We ran r2SCAN on Cu2K2TeO6 [C2/m, No. 12] and found that its electron effective mass for density of states calculations is 16 m₀, its N_c at room temperature is 1.6e+21 cm⁻³, its energy offset of the next same-spin conduction band is 0.08 eV, its effective mass (holes) is 6.1 m₀, its density of states effective mass of holes is 14 m₀ and its N_V (300 K) is 1.2e+21 cm⁻³.
We ran r2SCAN on Be2BaK2H8 [R-3m, No. 166] and found that its electron effective mass for density of states calculations is 1.4 m₀, its N_c at room temperature is 4.3e+19 cm⁻³, its energy separation between the two lowest conduction bands is 1.37 eV, its effective mass (holes) is 3.1 m₀, its density of states effective mass of holes is 4.9 m₀ and its N_V (300 K) is 2.7e+20 cm⁻³.